According to r²SCAN+D4, a 2D slab of Tl2SrO2 (R-3m, No. 166) (thickness 1 layer) has an electron affinity of 2.7 eV.

At the LDA level, a sheet of NbS2F2 (P-1) (2 layers) shows an electron affinity of 3.9 eV.

According to SCAN+rVV10, the (001) surface of NdAsO4 (I41/a) (5.7 Å film) has an electron affinity of 4.4 eV.

At the r²SCAN+D3(BJ) level, a 2D slab of SiSSe (P2_1/c, No. 14) (2 layers thick) shows an electron affinity of 3.2 eV.